First-principles data

monoclinic CaTe2O5 in C2/c by PBEsol → mean distance from the Te site to its 3 nearest neighbours 1.925 Å
Ca3SnO5 in I4/mcm by r2SCAN → volume 14.0 Å³ per atom